{"formula": "NiSb2 (001) surface", "sg": "Pa-3, no. 205", "case": "6.2 Å thick", "xc": "SevenNet-0 (machine-learned potential)", "surface energy γ [J/m2]": 0.51}
{"formula": "rock-salt CdSe", "case": "silver incorporated on the cadmium sublattice, 1 out of 16", "xc": "r²SCAN+D3(BJ)-ATM", "ΔE_sub [eV]": 1.52}
{"formula": "ordered In0.2Ga0.8P0.2As0.8 (11-20) surface", "sg": "R3m, no. 160", "case": "6.0 Å thick", "xc": "r²SCAN+D3(BJ)-ATM", "remark": "doubtful: it includes the strain energy of another functional's geometry", "surface energy γ [J/m2]": 0.82}
{"formula": "double perovskite La2ZnTiO6 (010) surface", "case": "8.4 Å thick", "xc": "DFT-r2SCAN", "E_vac − E_VBM [eV]": 5.99}
{"formula": "PtNi3Si5", "sg": "P3m1, no. 156", "case": "neutral nickel vacancy (next to 1 Pt and 7 Si), 36-atom supercell", "xc": "DFT-r2SCAN", "electronic density of states near the Fermi level (within about 0.4 eV) [states/eV per atom]": 0.293}
{"formula": "Zr2Sn3S10", "sg": "P-3m1, no. 164", "case": "neutral sulfur-on-tin antisite (site 2 of 2), 45-atom supercell, referenced to the pure elements", "xc": "rVV10", "ΔEf [eV]": 2.67}
{"formula": "Nb5W4Al (101) surface", "sg": "P4/mmm, no. 123", "case": "9.5 Å thick", "xc": "DFT-HSE06", "remark": "doubtful: it includes the strain energy of another functional's geometry", "surface energy γ [J/m2]": 3.28}
{"formula": "ZnInGa", "case": "film, in (001) orientation,, film thickness ~12 Å, plane indexed on the ordered lattice, Al replacing the outermost Ga atoms", "xc": "DFT-PBEsol", "average distance from each atom to its closest neighbor [angstrom]": 2.673, "separation of the outermost nuclei along the surface normal [angstrom]": 10.04, "shortest interatomic distance between a substituted site and the remainder of the film [angstrom]": 2.563}
{"formula": "In2GaTe2Se", "sg": "I4mm, no. 107", "case": "neutral tellurium vacancy (next to 4 Ga and 2 In), 30-atom supercell, referenced to the pure elements", "xc": "PET-OMAD-S (machine-learned potential)", "ΔEf [eV]": 1.19}
{"formula": "CrTi2NbN4", "sg": "P2/m", "xc": "DFT-r2SCAN", "net magnetization [μB per atom]": 0.27}
{"formula": "TlInCl6", "sg": "C2, no. 5", "xc": "BEEF-vdW", "GH [GPa]": 5.98, "Hill Young's modulus EH [GPa]": 15.71, "maximum zone-centre vibrational frequency of the computational cell [1/cm]": 249.7, "Hill-averaged Poisson ratio": 0.314}
{"formula": "NbW5CN5", "sg": "Pm, no. 6", "xc": "DFT-r2SCAN", "electronic density of states near the Fermi level (within about 0.4 eV) [states/eV per atom]": 0.409}
{"formula": "Ti4CoBi2 (101) surface", "sg": "I4/mcm, no. 140", "case": "6.5 Å thick", "xc": "DFT-HSE06", "electronic density of states near the Fermi level (within about 0.2 eV) [states/eV per atom]": 0.576}
{"formula": "In2SiS2Se", "sg": "P-1", "case": "sheet, 1 layer", "xc": "r²SCAN-L", "theoretical direct band gap [eV]": 2.291}
{"formula": "LuScB2O6", "sg": "R-3, no. 148", "case": "neutral oxygen vacancy, 40-atom supercell, referenced to the pure elements", "xc": "DFT-HSE06", "remark": "doubtful: it includes the strain energy of another functional's geometry", "ΔEf [eV]": 6.76}
{"formula": "HgZn3Te4", "sg": "Pmm2", "case": "Br substituting for Te (next to 2 Hg and 2 Zn), 1 in 16", "xc": "r²SCAN+SOC", "remark": "doubtful: it includes the strain energy of another functional's geometry", "ΔE_sub [eV]": 0.32}
{"formula": "Cu2CrS4", "sg": "I-42m, no. 121", "case": "2D form, layer count 2", "xc": "DFT-HSE06", "theoretical direct band gap [eV]": 1.569}
{"formula": "Sr2Ag", "sg": "C2/m, no. 12", "case": "barium incorporated on the strontium sublattice (3-fold site), 1 out of 24", "xc": "HSE03", "electronic density of states near the Fermi level (within about 0.4 eV) [states/eV per atom]": 0.744}
{"formula": "MgAl11N8As4", "sg": "P3m1, no. 156", "case": "intermediate pair", "xc": "PBEsol+D3(BJ)", "electronic density of states near the Fermi level (within about 0.4 eV) [states/eV per atom]": 0.101}
{"formula": "In2Ga4Te3Se3", "sg": "Cm", "case": "sheet, 1 layer", "xc": "r²SCAN+D3(BJ)", "me* [m₀]": 0.26}
{"formula": "ordered Zr0.5Ti0.5Se1.5Te0.5", "sg": "P3m1, no. 156", "xc": "r²SCAN+D3(BJ)", "a-axis lattice constant [angstrom]": 3.723, "unit-cell edge length c [angstrom]": 12.55}
{"formula": "La2Ir3CoSi4", "sg": "P-4m2", "xc": "DFT-PBEsol", "remark": "doubtful: it relaxed to a cell whose proportions differ from the given one's by over 8%", "electronic density of states near the Fermi level (within about 0.4 eV) [states/eV per atom]": 0.516}
{"formula": "Nb5Mn (101) surface", "sg": "P4/mmm, no. 123", "case": "9.1 Å thick", "xc": "DFT-PBEsol", "work function Φ [eV]": 3.67}
{"formula": "GaB2P2Sb", "sg": "P3m1, no. 156", "xc": "DFT-r2SCAN", "me* [m₀]": 0.33}
{"formula": "CuSbSe", "sg": "Pnma, no. 62", "case": "neutral antimony vacancy, 24-atom supercell, referenced to the pure elements", "xc": "DFT-PBEsol", "remark": "doubtful", "ΔEf [eV]": 1.03}
{"formula": "Zr2PtSi2", "sg": "C2/m, no. 12", "xc": "DFT-r2SCAN", "electronic density of states near the Fermi level (within about 0.4 eV) [states/eV per atom]": 0.508}
{"formula": "TiCu8 (100) surface", "sg": "I4/mmm, no. 139", "case": "7.7 Å thick", "xc": "DFT-PBEsol", "work function Φ [eV]": 4.72}
{"formula": "Ga6Al2N5As3", "sg": "P1, no. 1", "case": "neutral aluminum vacancy (next to 2 N), 32-atom supercell", "xc": "SOGGA", "electronic density of states near the Fermi level (within about 0.4 eV) [states/eV per atom]": 0.104}
{"formula": "MgRhPdZn (110) surface", "sg": "F-43m, no. 216", "case": "4.3 Å thick", "xc": "DFT-HSE06", "electronic density of states near the Fermi level (within about 0.2 eV) [states/eV per atom]": 0.250}
{"formula": "ScHf3N2", "sg": "P-3m1, no. 164", "case": "neutral nitrogen vacancy (next to 4 Hf and 2 Sc), 36-atom supercell, referenced to the pure elements", "xc": "DFT-r2SCAN", "ΔEf [eV]": 4.18}
{"formula": "Ti5RuFe4", "sg": "P4/mmm", "case": "Hf substituting for Ti (site 1 of 3), 1 in 20", "xc": "DFT-HSE06", "electronic density of states near the Fermi level (within about 0.4 eV) [states/eV per atom]": 0.148}
{"formula": "Ga6AlAs5Sb2", "sg": "I-4m2", "case": "neutral As-on-Sb antisite, 28-atom cell", "xc": "DFT-r2SCAN", "average outward displacement of the defect's nearest neighbors [angstrom]": -0.136, "largest atomic shift in the host crystal [angstrom]": 0.162}